Calculated properties

1. Co3Cu3Cd2N2 (P-4m2): GGA-PBE DOS within ~0.4 eV of EF 0.598 states/eV per atom, degree of spin polarisation around EF -45.48 %, maximum local spin moment 0.946 μ_B
2. ordered GeS₀.₂₅Te₀.₇₅ (#6), neutral germanium vacancy defect (Vac_Ge) (next to 2 S and 2 Te), 32-atom cell, from the pure elements: r²SCAN energy of formation -0.29 eV
3. TiNiSi2 (Pmn21), (100) surface, 5.7 Å film: GGA-PBE work function Φ 4.42 eV
4. ordered AlAs₀.₅Sb₀.₅ (#156), neutral antimony vacancy defect (Vac_Sb), 36-atom cell: GGA-PBE mean outward displacement of first-shell atoms from the defect site -0.173 Å, largest host-atom relaxation distance 0.891 Å